With DFT-r2SCAN, we obtain for the (101) surface of Hf2Ru in P4/mmm (12.3 Å film) a near-Fermi-level density of states (DOS, window half-width ≈ 0.2 eV) of 0.760 states/eV per atom.
With r2SCAN+rVV10, we obtain for the (110) surface of Zr4FeGa in P4/mcc (4.6 Å film) a near-Fermi-level density of states (DOS, window half-width ≈ 0.2 eV) of 1.159 states/eV per atom.
With DFT-PBEsol, we obtain for Ir2MgZn6(11-20) in R-3m, rhombohedral (3.6 Å film) (remark: doubtful) a near-Fermi-level density of states (DOS, window half-width ≈ 0.2 eV) of 0.453 states/eV per atom.
Calculations on AgCu5Ni(100) in I4mm, tetragonal (3.9 Å film) with DFT-HSE06 yield a near-Fermi-level density of states (DOS, window half-width ≈ 0.2 eV) of 0.296 states/eV per atom, an electron spin polarization in an energy window around EF of -2.22 % and a largest atomic spin magnetic moment of 1.020 μB.